HSE06 ΔSCF on r²SCAN+rVV10 geometries run on bare α-Al2O3(1-102), surface Al atom (bonded to 5 O, and to N of the adsorbate; 0.2 Å below the adsorbate-free surface's top heavy atom) beside intact adsorbed aniline, coverage 0.82 per nm² (remark: its calibration, in a metal, may not carry over) finished: core-level Al 2p3/2 binding energy (from the vacuum level of the adsorbate-free surface, calibrated to one measured line) = 79.06 eV
r²SCAN ΔSCF on r²SCAN+rVV10 geometries run on adsorbate-free Al (111) facet, surface Al atom (bonded to 7 Al, and to N and O of the adsorbate; 0.3 Å above the adsorbate-free surface's top heavy atom) beside reacted NO (split into N (on Al) and O (on Al)), adsorption density 0.91 nm⁻² (remark: its lab check passed, but had no case like this; other products may be lower) finished: core-level Al 2p3/2 binding energy (from the Fermi level, calibrated to one measured line) = 73.17 eV, core-level Al 2p3/2 binding-energy shift (relative to the substrate's own line) = 0.52 eV, initial-state part of the Al 2p3/2 shift (relative to the substrate's own line) = 0.07 eV, final-state (screening) part of the Al 2p3/2 shift (relative to the substrate's own line) = 0.45 eV